Calculated properties

two-component LDA gives layered LiCoO2 (space group R-3m, No. 166) a positron bulk lifetime τ<sub>b</sub> of 127 ps. r2SCAN, with the LDA for the positron predicts that alpha-Li<sub>2</sub>O has a positron bulk lifetime τ<sub>b</sub> of 151 ps. two-component LDA predicts that Cu1 O6 Ru2 (space group P-1, no. 2) has a positron bulk lifetime τ<sub>b</sub> of 305 ps. r2SCAN, with the LDA for the positron gives Ni8O7 (space group P-3m1) a positron bulk lifetime τ<sub>b</sub> of 113 ps. r2SCAN, with the LDA for the positron gives Cu3 O12 Ru4 (space group Im-3, no. 204) a positron bulk lifetime τ<sub>b</sub> of 189 ps. r2SCAN, with the LDA for the positron predicts that ScAl3C3 (space group P63/mmc) has a positron bulk lifetime τ<sub>b</sub> of 143 ps. r2SCAN, with the LDA for the positron gives Sr10As2Se7 (space group Pnnm) a positron bulk lifetime τ<sub>b</sub> of 244 ps. r2SCAN, with the LDA for the positron gives Ga1 Ni6 O8 (space group Fm-3m, no. 225) a positron bulk lifetime τ<sub>b</sub> of 162 ps. r2SCAN, with the LDA for the positron gives B3 Co1 V1 W2 (space group Cmcm, no. 63) a positron bulk lifetime τ<sub>b</sub> of 92 ps. r2SCAN, with the LDA for the positron gives MoIr2 (space group Pnma) (vacancy: Ir1) a positron bulk lifetime τ<sub>b</sub> of 96 ps. r2SCAN, with the LDA for the positron gives Ca2Zr3Ge4 (space group P41212) a positron bulk lifetime τ<sub>b</sub> of 183 ps. r2SCAN, with the LDA for the positron predicts that Ni2 Yb1 (space group Fd-3m, no. 227) has a positron bulk lifetime τ<sub>b</sub> of 119 ps.